First-principles data

ωB97M-V/SMD//B3LYP-D4 with no outer waters predicts that the aqueous conversion of [Ca(C6H4O2)(OH)(H2O)5]⁻ (distorted dodecahedral, singlet, ligand bound by 2 phenolic O) to [Ca(C6H4O2)(OH)(H2O)5]⁻ (pentagonal bipyramidal, singlet, ligand bound by 1 phenolic O) (ligand, in any protonation state: catecholate) (remark: not checked against measurements) has a standard free energy change ΔG° at 25 °C of 1.6 kJ mol⁻¹.
RPBE//rev-vdW-DF2 predicts that Al(CH3)Cl2 adsorbed on Al-terminated D023-ZrAl3(110) (remark: the same calculation in rev-vdW-DF2 missed its lab check on binding energies) has an adsorption free energy in the harmonic approximation at 200 °C and 10 Pa of 0.20 eV, an adsorption free energy in the harmonic approximation at 300 °C and 10 Pa of 0.46 eV and an adsorption free energy in the harmonic approximation at 400 °C and 10 Pa of 0.71 eV.
rev-vdW-DF2 gives the band of the O-H stretch of weakly hydrogen-bonded OH bonded to Hf and Si (one mode per cell) at the reacting site after the step Ge-O-H* + Hf(NMe2)4 → Ge-O-Hf(NMe2)3* + HNMe2 (earlier: GeCl4 binds at O-H and loses Cl as HCl, then H2O replaces the grafted group's Cl with OH, releasing HCl (three times)) on α-cristobalite SiO2(101) with 4.9 single silanols per nm² (1.6 nm² cell) (remark: such values missed their lab check in r2SCAN+rVV10; the product may have lower forms) a harmonic vibrational wavenumber ν̃ of 3516 cm-1.
RPBE on r2SCAN geometries predicts that a Pd-for-Nb substitution (PdNb) in cubic columbium carbide (space group Fm-3m, no. 225) (remark: not checked against measurements; the ideal crystal is unstable in this method) has a solution energy of Pd relative to bulk Pd and bulk Nb of 4.47 eV.
rev-vdW-DF2 gives the band of the symmetric C-H stretch of CH3 bonded to O (one mode per cell) at the reacting site before the step OMe* → H2C=O* + H* (earlier: OMe is adsorbed alone) on bare Ru(0001) (1.0 nm² cell) (remark: such values missed their lab check in r2SCAN+rVV10) a harmonic vibrational wavenumber ν̃ of 2923 cm-1.
GGA-PBEsol gives a 4-atom Zn cluster on the β-Si3N4(10-10) surface with NH2 and NH groups at 4.5 and 4.5 per nm², respectively (unreacted adsorbed state) (remark: the same calculation in r2SCAN+rVV10 missed its lab check; may include a change of the surface itself) an energy difference between heaped or upright and flat-lying structures (former minus latter) of -0.75 eV.
HSE06 predicts that Au on Sn's site in rutile SnO2 (space group P42/mnm) (in its lowest form at each charge) (remark: not checked against measurements) has a trace of the relaxation volume tensor for q = +1, E_F at the VBM of -3.7 Å³, a relaxation volume in charge state +1 with the Fermi level at the conduction band minimum of 5.2 Å³, a sensitivity of the defect formation energy to biaxial tensile strain in the (001) plane, charge state +1, electron chemical potential at the VBM of 77 meV/% and a rate of change of formation energy with axial tensile strain, stress applied along [100] only, charge +1, electron chemical potential at the valence band maximum of 16 meV/%.
HSE06 gives a W-for-Ti substitution (WTi) in rutile titanium(IV) oxide (space group P42/mnm, no. 136) (charge 0, spin 1, about Cs symmetry, nucleus: Ti with 6 O at 1.99 to 2.06 Å, with the most spin) (remark: hardly checked against measurements for such a metal; much of the isotropic part may be the PAW potential's error; the orbital term is left out, and may be large) an isotropic part of the ⁴⁷Ti hyperfine tensor of 16.0 MHz.
GGA-PBEsol gives F randomly substituted for W in cubic wolfram (space group Im-3m, no. 229) (3.0 defects per 100 lattice sites) (remark: many defects may have changed form on relaxing) a theoretical density of 19.2 g/cm^3 and a ΔV/V_0 vs. the defect-free crystal with equal site count (uncertainty ≥ 0.5 percentage points) of -0.4 %.
HSE06 gives an O atom (bonded to 2 Si at 1.62 to 1.68 Å with an angle of 132°; 3.5 Å from the defect's centre; 0.8 Å into the amorphous SiO2 from the Si/SiO2 interface at the channel's upper face) at a Si dangling bond (backed by three Si) (charge -1; 0.2 Å into the Si from the Si/SiO2 interface at the channel's upper face) in a stack of Al2O3 on SiO2/Si(001) (remark: one small model of the interface) an O IAO charge (ground state) of -0.91 e.
ωB97M-V/SMD//B3LYP-D4 predicts that the water-phase oxidation of Si-Si in the silicon model cluster SiH(SiH3)F-SiH3 by peroxyacetic acid with HF (multi-step oxidation pathway, 3 extra explicit waters, 1 mol L⁻¹ pre-associated etchant) (remark: this method missed its lab check; the change with temperature is unreliable) has a Δ‡G at 80 °C (greatest increase from the reactants or any preceding local minimum) of 91.8 kJ mol⁻¹ and a log10 k (Eyring, per bond, k in s⁻¹, 80 °C, 1 M preassociated etchant) of -0.7.
r2SCAN on HSE06 geometries gives a Co-for-Y substitution (CoY) in cubic yttrium sesquioxide (charge +2, spin 3, on the Y site with 6 O at a mean 2.28 Å, about C1 symmetry, nucleus: O with 1 Co at 1.85 Å and 3 Y at 2.41 to 2.48 Å, 1.85 Å from the atom with the most spin) (remark: a lower, rearranged state exists; in a test radical the isotropic part was over 25% off the all-electron value) an isotropic hyperfine parameter a for ¹⁷O of -15.9 MHz and an anisotropic part b of the ¹⁷O hyperfine interaction (A∥ = a_iso + 2b) of -2.58 MHz.
r²SCAN gives the recoil ejection of Cl from the surface of Si0.5Ge0.5(100)-(2×1), with one H on each dimer atom, then modified (added HCl: 3.3 per nm²) (kick along the outward normal to the Cl atom, which has 1 Cl-Si bond to the surface and is outermost, 1.22 nm² cell at 0 K) (remark: Bader's method divides the host's own bonds unreliably) a mean Bader charge ⟨q_Si⟩ of its bonding partners before the recoil of 2.15 e.
PBEsol at r2SCAN's lattice gives the Al-vacancy pair (AlGa–VGa) in wurtzite gallium mononitride (space group P63mc, no. 186) (charge -3, C1 symmetry, local vibrational mode: the 3rd highest of 5 found about its light atoms, in a phonon gap) (remark: its lab check passed, but had no case like this) an ω_harm of 449 cm-1.
DD-PBE0 on HSE06 geometries gives the C-Sr pair (CO–SrHf) in ordered Hf0.5Zr0.5O2 (space group Pc, no. 7) (polar orthorhombic phase, Hf and Zr in alternate (001) planes, charge +1, spin 1/2, on the O site with 2 Hf and 2 Zr at a mean 2.19 Å, about C1 symmetry, nucleus: Zr with 6 O at 2.03 to 2.31 Å and 1 C at 2.28 Å, 2.28 Å from the atom with the most spin) (remark: this charge is never the stable one) a quadrupolar coupling constant of ⁹¹Zr of 63.9 MHz and an integrated spin magnetization in the atom's Voronoi volume of 0.094 electrons.
r2SCAN ΔSCF on r2SCAN+rVV10 geometries predicts that a Cl atom (in Cl3Si; bonded to Si; Cl-Si 2.07 Å; one of 2 alike) of the adsorbed product of the step Si2Cl6 → SiCl3* + SiCl3* (SiCl3 = trichlorosilyl) on clean AlN(10-10) (adsorbed at an areal density of 1.08/nm²) (remark: not checked against measurements; the product may have lower forms) has an E_B(Cl 2p3/2) − E_B(Cl 2p3/2, Cl bonded to Si in Si2Cl6 gas) of -2.19 eV, a Cl 2p3/2 CLS in the initial-state approximation, relative to Cl bonded to Si in isolated Si2Cl6 molecules of -0.96 eV and a final-state term of ΔBE(Cl 2p3/2) vs. gas-phase Si2Cl6 (reference Cl bonded to Si) of -1.23 eV.